Calculated properties

| formula | system | theory | remark | activation barrier (from the adsorbed state) [eV] | transition-state energy (relative to the separated reactants) [eV] |
|---|---|---|---|---|---|
| α-cristobalite SiO$_2$(101) surface with 4.9 single silanol groups/nm² | reaction B-O-H* + AlMe3 → B-O-AlMe2* + CH4 (next cycle's ligand exchange; following O-H* + BCl3 → O-BCl2* + HCl and then O-BCl2* + H2O → O-BCl(OH)* + HCl and then O-BCl(OH)* + H2O → O-B(OH)2* + HCl; the grafted B is bonded to one O of the surface), simulation cell of area 1.63 nm² | r²SCAN+rVV10 | this method missed its lab check on barriers | 0.60 | -0.54 |